DFT results

## P_Si substitutional defect at the coincidence-site interface of tetragonal-phase WSi2(110) and Ta-terminated WC-structured TaN(0001), one solute per 0.71 nm² of interface, lattice-matched at 4:9 surface cells with a 0.2° twist, mismatch strain of 3.1% and 2.3% taken up by TaN
r2SCAN meta-GGA results
remark: not checked against measurements; an idealized interface, with no sites tried inside the TaN; the host has moments that may be an artifact; the conductor would break within itself first
ΔE_seg (substitutional site in bulk WSi2 → TaN fracture surface, < 0 if bound): -2.05 eV

## amorphous In-Zn-O with In:Zn = 1:1, Zn atom (bonded to 4 O; 2.75 Å from the defect) at an O vacancy holding two H (charge +2; as one H on metal and a hydroxyl; the missing O was bonded to 3 In; nearest metals In at 1.9 Å, In at 2.3 Å, In at 2.7 Å, Zn at 3.3 Å and Zn at 3.4 Å)
r2SCAN meta-GGA results
remark: such values missed their lab check; a learned potential made the glass; includes a lasting rearrangement of the glass
nuclear quadrupole coupling constant C_Q of ⁶⁷Zn: 23.8 MHz
quadrupole asymmetry parameter η: 0.73